compound; space group; system; method; result
6R-TaS2; R3m; Te substituting for Ta (Te_Ta) (site 2 of 2), 1/8 substitution; r²SCAN+rVV10; "lattice parameter a 3.408 angstrom; lattice constant c 36.03 angstrom; average distance from the dopant site to its 6 nearest neighbors 2.688 angstrom; lattice volume change on a per-atom basis 4.078 %"
rhombohedral Gd7RuI12; R-3; Br substituting for I (Br_I) (site 2 of 2), with 4.17% bromine; DFT-PBEsol; "lattice parameter a 15.46 angstrom; lattice constant c 10.64 angstrom; average distance from the dopant site to its 3 nearest neighbors 2.935 angstrom; lattice volume change on a per-atom basis -0.274 %"
Sr4Pd5Zn3; P-6m2; Hg substituting for Zn (site 2 of 2), 1 in 9; DFT-r2SCAN; "lattice parameter a 4.441 angstrom; lattice constant c 16.85 angstrom; average distance from the dopant site to its 3 nearest neighbors 2.718 angstrom; lattice volume change on a per-atom basis 0.837 %"
CaPd2PAs; I4mm; -; DFT-r2SCAN; "lattice parameter a 4.215 angstrom; lattice constant c 10.00 angstrom"
monoclinic ordered In0.125Ga0.625Al0.25N; Cm; C substituting for N (C_N) (site 1 of 8), 1/16 substitution; DFT-r2SCAN; "lattice parameter a 21.70 angstrom; b lattice parameter 3.201 angstrom; lattice constant c 5.573 angstrom; average distance from the dopant site to its 4 nearest neighbors 2.003 angstrom; lattice volume change on a per-atom basis 0.679 %"
trigonal CdSb2; P-3m1; P substituting for Sb (P_Sb), 1/18 substitution; DFT-r2SCAN; "lattice parameter a 4.165 angstrom; lattice constant c 5.540 angstrom; average distance from the dopant site to its 6 nearest neighbors 2.837 angstrom; lattice volume change on a per-atom basis -1.770 %"
A15 W; -; Ag at a substitutional site (Ag_W) (14-fold site), with 6.25% silver; DFT-r2SCAN; "lattice parameter a 5.057 angstrom; average distance from the dopant site to its 14 nearest neighbors 2.946 angstrom; lattice volume change on a per-atom basis 0.260 %"
YAl3O6; -; film with its surfaces parallel to the (100) planes, ca. 10 Å thick, in the ordered crystal's own setting; DFT-PBEsol; "lattice parameter a 5.242 angstrom; b lattice parameter 8.493 angstrom; mean NN distance 1.783 angstrom; vertical height h between the lowest and highest atoms 8.495 angstrom"